[r²SCAN+rVV10] amorphous SiO2 with 4.1 OH per nm², carrying the product of O-H* + CoCp(CO)2 → O-Co(CO)2* + CpH, reaction Co(CO)2* + H2 → CoH(CO)2* + H* (with that H on an atom that held the fragment), 1.45 nm² cell (remark: not checked against measurements; a higher saddle may lie on the way; a lower path may exist; one patch of a glass that a learned potential made; other bonds change too; the precursor's own reaction is doubtful; the slab has a lower form): reaction barrier from the adsorbed state = 0.78 eV, E_TS relative to the separated reactants = 0.74 eV
[r²SCAN+rVV10] amorphous Si₃N₄, surface groups: 4.3 NH₂/nm² + 4.3 NH/nm², reaction N-H* + Cu(hfac)2 → N-Cu(hfac)* + Hhfac (Cu(hfac)2 = bis(hexafluoroacetylacetonato)copper), surface cell area 2.33 nm² (remark: an unconfirmed saddle; one patch of a glass that a learned potential made; the saddle may be that of another motion; the slab has a lower form): atoms-in-molecules (AIM) charge of the reacting N atom at the transition state = -1.96 e, atoms-in-molecules (AIM) charge of the reacting H atom at the transition state = 0.62 e, atoms-in-molecules (AIM) charge of the reacting Cu atom at the transition state = 1.03 e
[transition-state theory on rev-vdW-DF2//r²SCAN+rVV10] NH-terminated TiN(111) (a full NH monolayer on the sites of the next N layer), MoF6 adsorbed, 10 Pa gas pressure, 0.93 nm² cell (remark: not checked against measurements; crowded by its periodic images; the adsorbed molecule is an ion): log₁₀ of the equilibrium fractional surface coverage of the undissociated molecule at 250 °C, reactions excluded = 0.0
[transition-state theory on optB88-vdW//r²SCAN+rVV10] bare Co(0001), dicarbonyl(cyclopentadienyl)cobalt adsorbed on a full inhibitor layer of aniline (bound by aniline → C6H6N* + ½ H2; 2.0 per nm²), less one molecule per cell,, 1.47 nm² cell, gas at 10 Pa (remark: not checked against measurements; with estimated vibrations): log₁₀ of the equilibrium fractional surface coverage of the undissociated molecule at 250 °C, reactions excluded = 0.0
[transition-state theory on rev-vdW-DF2//r²SCAN+rVV10] amorphous Ta2O5 with 4.7 OH per nm², carrying the product of O-H* + MoCp2H2 → O-MoH(C5H5)2* + H2, reaction MoH(C5H5)2* + H2 → MoH2(C5H5)2* + H* (with that H on an atom that held the fragment, and then MoC10H12 leaves to the gas), 1.27 nm² cell, gas at 10 Pa (remark: not checked against measurements; a lower path may exist; one patch of a glass that a learned potential made; the precursor's own reaction is doubtful; the slab has a lower form): Arrhenius activation energy at 250 °C, relative to the adsorbed state = 1.15 eV, lg(k/s⁻¹) for the reaction starting from the adsorbed state, 250 °C = 0.6, base-10 logarithm of the reverse rate coefficient in s⁻¹ at 250 °C = 2.2, log10 of the probability of reaction per gas-surface collision at 250 °C = -12.6
[transition-state theory on r²SCAN+rVV10] W(110) with a (2×1) overlayer of 0.5 ML O in threefold hollow sites, reaction Ru(EtCp)2 → C14H17Ru* + H* (by C-H scission, on the surface's metal atoms; Ru(EtCp)2 = bis(ethylcyclopentadienyl)ruthenium), 10 Pa gas pressure, 1.13 nm² cell (remark: this method missed its lab check on sticking probabilities): Arrhenius activation energy at 250 °C, relative to the adsorbed state = 0.44 eV, log10(ν / s⁻¹) of the reaction out of the adsorbed state at 250 °C = 12.4, lg(k/s⁻¹) for the reaction starting from the adsorbed state, 250 °C = 8.2, base-10 logarithm of the reverse rate coefficient in s⁻¹ at 250 °C = 3.8, log10 of the probability of reaction per gas-surface collision at 250 °C = -0.2
[transition-state theory on rev-vdW-DF2//r²SCAN+rVV10] bare copper(111), reaction Ru(tmm)(CO)3 → Ru(tmm)(CO)2* + CO* (Ru(tmm)(CO)3 = tricarbonyl(trimethylenemethane)ruthenium) at a full inhibitor layer of 1-octanethiol (bound by OctSH → C8H17S* + ½ H2; 6.1 per nm²), 10 Pa gas pressure, 1.48 nm² cell (remark: not checked against measurements; a surface atom is drawn up, over an unknown barrier; an inhibitor lifts off the surface, over an unknown barrier; from a constrained structure, not a true saddle; includes a rearrangement of the surface; the final products' energy is unknown; the inhibitors move aside, over an unknown barrier; with estimated vibrations): log10 of the site-normalized net reaction rate in s⁻¹ at 150 °C, with competing channels neglected = -60.9, log10 of the site-normalized net reaction rate in s⁻¹ at 250 °C, with competing channels neglected = -49.5, log10 of the site-normalized net reaction rate in s⁻¹ at 350 °C, with competing channels neglected = -41.7
[HSE06-D3(BJ)//r²SCAN+rVV10] a-HfO₂ slab with 6.7 surface OH per nm², reaction C2H5* + H2O → C2H6O + H* at a full inhibitor layer of iodoethane (bound by EtI → C2H5* + I*; 1.7 per nm²), surface cell area 1.19 nm² (remark: r2SCAN+rVV10 missed its lab check on layers' densities and losses; one patch of a glass that a learned potential made; other bonds change too): E(separated products) − E(separated reactants) = 0.26 eV, energy of desorption of the volatile product = 0.98 eV